Computed values

According to vdW-DF3-opt2, the (100) surface of Zr2NiCu in P21/m (9.9 Å film) has a calculated band gap Eg of 0.0 eV.
According to SOGGA, scheelite-type CsTcO4 has a calculated band gap Eg of 3.9 eV.
According to LDA, the (110) face of GeSiC in I41md (14.2 Å thick film) (remark: doubtful: the gap is so narrow that the bands may be crossed or inverted) has a calculated band gap Eg of 0.1 eV.
According to HSE, the (010) surface of Hf2ZrCN2 in Immm (11.4 Å film) has a calculated band gap Eg of 0.0 eV.